First-principles data

crystal, symmetry, system, functional, remark, result
free-standing (110) slab of tetragonal (P42/nmc) Hf0.5Zr0.5O2 with 6 cation layers, -, "indexed on a 3.6 × 3.6 × 5.2 Å cell, Hf and Zr in alternate planes, with 2 HF taken up on each face per 26 Å² cell", LDA on r²SCAN+rVV10 geometries, not checked against measurements; it may have no barrier to the lower form; only metastable, "surface energy γ (mean of both faces, relative to the crystal and free HF at 0 K) -1.24 J/m^2; energy above the monoclinic bulk (space group P21/c), with HF referenced to the free molecule at 0 K -252.4 meV per cation; [E(slab + n HF) − E(bare slab) − n E(HF)]/n -2.802 eV"
Ni_ad on Al/Ni-terminated NiAl(211) (CsCl prototype), -, ideal cut, GGA-PBEsol, the same calculation in r2SCAN missed its lab check on pure metals' adatoms; its lowest form is Ni on Al's site plus Al adatom, "energy barrier to migration parallel to [01-1] 1.22 eV; diffusion activation energy Q = E_f + E_m along [01-1], stoichiometric crystal at 300 °C 1.72 eV; ΔE_mig (∥ [01-1], relative to lowest metastable state on path) 0.84 eV; E_TS − E(unreconstructed defect) for migration along [01-1] 0.85 eV; migration energy perpendicular to [01-1] 0.89 eV; Q_⊥ (E_f + E_m) for diffusion perpendicular to [01-1], stoichiometric crystal at 300 °C 1.39 eV"
gaseous SF3Br, -, name: bromotrifluorosulfur, binary-encounter-Bethe (BEB) theory on Hartree-Fock orbitals with an ωB97M-V threshold, not checked against measurements, total electron ionization cross section at 100 eV 8.81 Å²; total electron ionization cross section at 200 eV 7.61 Å²; total electron ionization cross section at 500 eV 4.80 Å²; total electron ionization cross section at 1000 eV 3.00 Å²
gas-phase dissociative electron attachment e⁻ + Ru(chd) → Ru⁻ + chd, -, "chd: 1,3-cyclohexadiene", ωB97M-V//ωB97X-D3(BJ), not checked against measurements; an atom's spin-orbit lowering may be too small, minimum energy thermochemically required for the reaction at 0 K 1.32 eV
Ag impurity in the Σ5 (001) twist GB of bcc Mo, -, one solute atom per 0.99 nm², RPBE, the same calculation in r2SCAN missed its lab check, "solute binding energy at the most stable site relative to a substitutional site in bulk Mo, negative if bound -0.87 eV"
reduced-density amorphous InGaZnO4 (ρ = 5.53 g cm⁻³), -, "Zn atom (bonded to 4 O; 3.84 Å from the defect) at an O vacancy (charge +2; the missing O was bonded to 1 In and 3 Zn; nearest metals Zn at 2.1 Å, In at 2.2 Å, Zn at 2.7 Å, Zn at 2.8 Å and Ga at 3.3 Å)", HSE06 on r²SCAN geometries, such values missed their lab check; a learned potential made the glass, ⁶⁷Zn C_Q -16.6 MHz
cubic copper (Cu), "Fm-3m, no. 225", "pair of nitrogen interstitials, 108-site supercell, 2.74 Å apart, sharing 2 host neighbours, each N beside 6 Cu", r²SCAN, -, excess relaxation volume of the pair over the two separated defects combined -0.1 Å3; greatest distance moved by a host atom 0.18 angstrom; N Bader charge -1.19 e; shortest nitrogen-copper distance 1.89 angstrom
cubic boron nitride (BN), "F-43m, no. 216", "interstitial Li, charge +1, no free-carrier scattering, 1e20 defects/cm³", PBEsol (partly with r²SCAN force constants) + T-matrix and Boltzmann transport, the same calculation in r2SCAN missed its lab check on dopants that give free carriers; the defect's scattering is probably a little low, mean phonon scattering rate at 3 THz due solely to defect-induced IFC changes 0.028 ns⁻¹; mean phonon scattering rate at 4 THz due solely to defect-induced IFC changes 0.090 ns⁻¹; mean phonon scattering rate at 6 THz due solely to defect-induced IFC changes 0.49 ns⁻¹; mean phonon scattering rate at 8 THz due solely to defect-induced IFC changes 1.6 ns⁻¹; mean phonon scattering rate at 12 THz due solely to defect-induced IFC changes 8.2 ns⁻¹; mean phonon scattering rate at 16 THz due solely to defect-induced IFC changes 32 ns⁻¹
"He–Mn pair (neutral atoms, isolated)", -, "lowest electronic state found, spin-unrestricted", scalar-relativistic r²SCAN, -, ⟨S**2⟩ at r = 2 Å 8.78; ⟨S**2⟩ at r = 2.2 Å 8.78; ⟨S**2⟩ at r = 2.4 Å 8.78; ⟨S**2⟩ at r = 2.6 Å 8.78; ⟨S**2⟩ at r = 2.8 Å 8.78; ⟨S**2⟩ at r = 3 Å 8.78
gaseous Ir(Me-amd)(C2H4), -, "name: (N,N'-dimethylacetamidinato)(ethylene)iridium", binary-encounter-Bethe (BEB) theory on Hartree-Fock orbitals with an ωB97M-V threshold, not checked against measurements; Hartree-Fock's electronic state may differ from DFT's, total electron ionization cross section at 8 eV 0.416 Å²; total electron ionization cross section at 10 eV 1.39 Å²; total electron ionization cross section at 12 eV 2.93 Å²; total electron ionization cross section at 15 eV 5.61 Å²; total electron ionization cross section at 20 eV 11.0 Å²; total electron ionization cross section at 30 eV 19.0 Å²
an adlayer of SiH on Ni/Si-terminated NiSi(010) (axes b < a < c), -, 1.16 nm² cell, r²SCAN+rVV10//rev-vdW-DF2, not checked against measurements; lies above a mixture of thinner and denser layers in rev-vdW-DF2, "E_f per adsorbate at 3.5 nm⁻² (average, referenced to SiH4(g) and H2(g)) -1.05 eV; E_f per adsorbate at 8.7 nm⁻² (average, referenced to SiH4(g) and H2(g)) -0.78 eV; E_f per adsorbate at 10.4 nm⁻² (average, referenced to SiH4(g) and H2(g)) -0.65 eV"
alpha-quartz silicon(IV) oxide, "P3221, no. 154", "defect pair of a C atom occupying a Si lattice site and a B atom occupying a Si lattice site, charge 0, C1 symmetry, local vibrational mode: the 2nd highest of 6", r²SCAN, "its lab check passed, but had no case like this", harmonic vibrational wavenumber 1367 cm^-1; ω_harm (defect B: ¹¹B → ¹⁰B) 1404 cm^-1
wurtzite gallium mononitride, -, "defect pair of interstitial H and a P atom occupying a N lattice site, charge -1, Cs symmetry, local vibrational mode: the 3rd highest of 3", r²SCAN, -, "harmonic frequency shift on replacing the defect's hydrogen with deuterium -318.9 cm^-1; ν(H)/ν(D) (harmonic, H → D at the defect) 1.353"
an adatom of Ni on free-standing monolayer 1T-ZrS2, -, -, r²SCAN+rVV10, not checked against measurements, binding energy of the free neutral atom to the sheet (positive if bound) 4.51 eV
"hydroxylated ZrO2(-111) in the monoclinic phase, with 4.5 bridging OH/nm²", -, "reaction [C4H10O3P]H* + Ru(EtCp)2 → [C4H10O3P]Ru(EtCp)* + EtCpH (Ru(EtCp)2 = bis(ethylcyclopentadienyl)ruthenium) at a full inhibitor layer of butylphosphonic acid (bound by BuPO3H2 + OH* → PC4H10O3* + H2O; 4.5 per nm²), 1.33 nm² cell, gas at 10 Pa", transition-state theory on r²SCAN+rVV10, not checked against measurements; the reference layer relaxed to a lower form; with estimated vibrations, "log10(r_net / s⁻¹) per site at 150 °C, competing reactions neglected -28.4; log10(r_net / s⁻¹) per site at 250 °C, competing reactions neglected -23.3; log10(r_net / s⁻¹) per site at 350 °C, competing reactions neglected -19.9"
dissociative attachment process e + PFBr2 → Br + PFBr⁻ in the gas phase, -, -, B2GP-PLYP-D3(BJ)//ωB97X-D3(BJ), not checked against measurements, minimum energy thermochemically required for the reaction at 0 K 1.44 eV
amorphous In-Ga-Zn-O (In:Ga:Zn = 2:2:1), -, "In atom (bonded to 5 O; 3.69 Å from the defect) at interstitial H (charge +1; as a hydroxyl; nearest metals Ga at 2.3 Å, Zn at 2.6 Å, Ga at 2.9 Å, In at 3.1 Å and Ga at 3.2 Å)", r²SCAN, "such values missed their lab check, which had only other elements; a learned potential made the glass; includes a lasting rearrangement of the glass", ¹¹⁵In quadrupolar coupling constant C_Q 251 MHz; quadrupolar asymmetry parameter η_Q 0.69
the reaction Me-amd* + HCOOH* → HMe-amd* + HCOO* on Ni(111), -, "HMe-amd: N,N'-dimethylacetamidine, Me-amd: N,N'-dimethylacetamidinate", optB88-vdW//rev-vdW-DF2, not checked against measurements, reaction energy at infinite separation of the adsorbed species -0.44 eV
amorphous In-Ga-Zn oxide (In:Ga:Zn = 1:1:2), -, "In atom (bonded to 6 O at 2.12 to 2.35 Å), defect-free, quenched sample 6", r²SCAN with semicore states, "such values missed their lab check, which had only other elements; a learned potential made the glass", ¹¹⁵In quadrupolar coupling constant C_Q -241 MHz
O vacancy near the amorphous HfO2/amorphous Al2O3 interface, -, "1.9 Å into the amorphous Al2O3 from interface 2, at a site bonded to 3 Al + 1 Hf, Fermi level at the VBM of amorphous HfO2, against O2 molecules", HSE, one site in one model; not converged with the cell's size; not checked against measurements, "formation energy, charge state +1 3.02 eV"
polar orthorhombic (Pca21) ZrO2 with Ce on 6.25% of the cation sites, -, "(001) film at -3% biaxial strain, one quasi-random Zr30Ce2O64 cell, single domain, axis 1 the long one and 3 along the polarization as counted from fluorite", r²SCAN, not checked against measurements; functionals disagree widely, piezoelectric coefficient e33 -0.47 C/m²
gaseous SiHCl2I, -, -, ωB97X-D3(BJ), -, permanent electric dipole moment (μ) 0.76 D
amorphous In-Ga-Zn-O (In:Ga:Zn = 5:1:6), -, "O atom (bonded to 2 In and 2 Zn at 1.98 to 2.38 Å), defect-free, quenched sample 1", HSE06 on r²SCAN geometries, "such values missed their lab check; a learned potential made the glass; the sign means little, as η is near 1", ¹⁷O C_Q 4.58 MHz
aqueous-phase silicon–nitrogen bond cleavage by H3PO4 in hydrogen-rich nitride or polysilazane modeled as the SiH2(NH2)–NHSiH3 cluster, -, "3 further explicit waters, etchant at 1 mol/L, an alternative to the lowest path found, associative path", ωB97M-V/SMD//B3LYP-D4, this method missed its lab check; ωB97M-V's Si-N barriers are far below those from measured etch rates, maximum Gibbs energy rise from the reactants or any minimum to a later transition state at 25 °C 36.9 kJ mol⁻¹
amorphous In-Ga-Zn-O (In:Ga:Zn = 2:1:1), -, "Zn atom (neighbours O at 1.89, 1.94, 1.97 and 2.32 Å; nearest metal Zn at 3.21 Å; 1.89 Å from the defect) at an O vacancy (charge +2; the missing O was bonded to 1 In, 1 Ga and 2 Zn; nearest metals Zn at 1.9 Å, In at 2.4 Å, Zn at 2.8 Å, Ga at 2.8 Å and Ga at 3.6 Å)", r²SCAN ΔSCF, "not checked against measurements; a learned potential made the glass; includes a lasting rearrangement of the glass; without the cell's charged background, about 0.2 eV higher per unit of positive charge", ΔBE(Zn 2p) relative to the Zn mean in the defect-free film 0.37 eV
layered hexagonal (held flat) Ga0.75Sc0.25N with compensating vacancies on 2.08% of the cation sites and compensating vacancies on 2.08% of the N sites, -, "stress-free, one quasi-random Ga35Sc12N47 cell", HSE06 on r²SCAN+rVV10 geometries, this method missed its lab check, calculated band gap (counting any defect levels) 1.69 eV
"Si(100)-(2×1), with one F on each dimer atom", -, "etch step (*Si)2(*SiF)GeF + HF(g) → (*Si)(*SiF)GeF2 + *SiH (HF breaking the Ge-Si back bond; Ge in place of the reacting Si atom), 1.18 nm² cell", transition-state theory on HSE06-D3(BJ)//r²SCAN+rVV10, r2SCAN+rVV10 missed its lab check on barriers, "log10 of the gas-surface reaction rate per open site in s⁻¹ at 1 Torr and 25 °C, gas phase as the initial state -21.4; log10 of the gas-surface reaction rate per open site in s⁻¹ at 1 Torr and 250 °C, gas phase as the initial state -10.9; log10 of the gas-surface reaction rate per open site in s⁻¹ at 1 Torr and 600 °C, gas phase as the initial state -5.3; log10 of the kinetic constant in s⁻¹ for the adsorbed molecule passing over the barrier at 25 °C -18.5; log10 of the kinetic constant in s⁻¹ for the adsorbed molecule passing over the barrier at 250 °C -5.1; log10 of the kinetic constant in s⁻¹ for the adsorbed molecule passing over the barrier at 600 °C 2.0"
pseudomorphic Al0.5Ga0.5N layer on a GaN(0001) substrate, -, model's 8 N atoms bonded to three Ga and one Al in the GaN in a stack, PBEsol on HSE06 geometries, atoms' shifts narrowly missed their lab check; one small model of the interface; the alloy is an ordered stand-in, average initial-state N 1s core-level shift relative to the mean binding energy inside the GaN -0.31 eV; lowest initial-state contribution to the nitrogen 1s chemical shift from the mean peak position inside the GaN -0.31 eV; maximum initial-state N 1s binding energy shift relative to the average line inside the GaN -0.31 eV
gaseous Nb(NtBu)(NEt2)3, -, name: (tert-butylimido)tris(diethylamido)niobium (TBTDEN), ωB97X-D3(BJ), -, net atomic charge of niobium in the Hirshfeld scheme 0.77 e; net Hirshfeld charge on the t-butylimido ligand -0.28 e; least positive Hirshfeld charge on one diethylamido ligand -0.17 e; most positive Hirshfeld charge on one diethylamido ligand -0.15 e
monoclinic HfO2, P21/c, "interstitial Cu, in the lowest form on its migration path", HSE, a rival form or path lies close; not checked against measurements, "V_rel (q = +2, E_F = VBM) 7.0 Å3; relaxation volume at charge +2, Fermi level at the bottom of the conduction band 7.1 Å3"
amorphous In-Ga-Zn-O (In:Ga:Zn = 1:1:4), -, "In atom (bonded to 6 O at 2.12 to 2.51 Å), defect-free, quenched sample 2", r²SCAN, "such values missed their lab check, which had only other elements; a learned potential made the glass", ¹¹⁵In quadrupolar coupling constant C_Q 256 MHz; quadrupolar asymmetry parameter η_Q 0.38
amorphous In-Ga-Zn oxide (In:Ga:Zn = 10:1:1), -, "O atom (bonded to 2 In and 2 Zn; 3.55 Å from the defect) at interstitial H (charge +1; as a hydroxyl; nearest metals In at 2.5 Å, In at 2.6 Å, Zn at 2.8 Å, In at 3.1 Å and Ga at 3.3 Å)", LAK on r²SCAN geometries, such values missed their lab check; a learned potential made the glass, ¹⁷O C_Q 1.73 MHz